Computed values

We ran optB88-vdW on purple plague (AuAl2) (+0.5% uniaxial strain along [111]) and found that its lowest optical phonon frequency at Γ (imaginary shown as negative) is 206.5 cm⁻¹.
We ran PET-MAD-S 1.6 (machine-learned potential) on AlBN2 (P3m1) (+0.75% shear strain between [1-100] and [11-20]) and found that its lowest optical phonon frequency at Γ (imaginary shown as negative) is 317.7 cm⁻¹.
We ran DFT (PBEsol) on BaPbZr2O6 (P4/mmm) and found that its lowest optical phonon frequency at Γ (imaginary shown as negative) is -97.63 cm⁻¹.
When wurtzite InAs (P63mc) (+2% biaxial strain in the (0001) plane, other dimensions held) is calculated with DFT (PBEsol), the lowest optical phonon frequency at Γ (imaginary shown as negative) is 39.73 cm⁻¹.
When SrAl2HfO6 (Imm2) is calculated with SevenNet-0 (machine-learned potential), the lowest optical phonon frequency at Γ (imaginary shown as negative) is -181.8 cm⁻¹.
We ran PET-OMat-S (machine-learned potential) on Ru2CoPtSi8 (P2/m) and found that its lowest optical phonon frequency at Γ (imaginary shown as negative) is 49.41 cm⁻¹.
When Cs2TiCl6 (Fm-3m) (at 3 GPa) is calculated with DFT (PBEsol), the lowest optical phonon frequency at Γ (imaginary shown as negative) is 67.13 cm⁻¹.
We ran DFT (PBEsol) on Pt2Mo-type VNi2 (Immm) and found that its lowest optical phonon frequency at Γ (imaginary shown as negative) is 191.0 cm⁻¹.
When rock-salt ZrN (-1% biaxial strain in the (001) plane) is calculated with PET-MAD-S 1.6 (machine-learned potential), the lowest optical phonon frequency at Γ (imaginary shown as negative) is 468.4 cm⁻¹.
When rutile TiO2 (+1.5% biaxial strain in the (001) plane, other dimensions held) is calculated with DFT (PBEsol), the lowest optical phonon frequency at Γ (imaginary shown as negative) is -103.3 cm⁻¹.
We ran DFT (r2SCAN) on B2PN (P-4m2) (-1.6% biaxial strain in the (001) plane) and found that its lowest optical phonon frequency at Γ (imaginary shown as negative) is 431.8 cm⁻¹.
When BaZrO2Se (P4/mmm) (at 10 GPa) is calculated with DFT (PBEsol), the lowest optical phonon frequency at Γ (imaginary shown as negative) is -132.3 cm⁻¹.
When Mn2FeNi5 (Pmmm) is calculated with MEAM (force field), the lowest optical phonon frequency at Γ (imaginary shown as negative) is 127.8 cm⁻¹.
When GaB2As3 (Imm2) (+1% biaxial strain in the (001) plane, other dimensions held) is calculated with DFT (PBE), the lowest optical phonon frequency at Γ (imaginary shown as negative) is 98.47 cm⁻¹.
We ran CHGNet 0.3.0 (machine-learned potential) on KRbMn2O3 (R-3m) (remark: not the ground state) and found that its lowest optical phonon frequency at Γ (imaginary shown as negative) is -163.5 cm⁻¹.
We ran DFT (PBE) on Hg5Se2Te3 (R3m) (+1% biaxial strain in the (001) plane) and found that its lowest optical phonon frequency at Γ (imaginary shown as negative) is 15.63 cm⁻¹.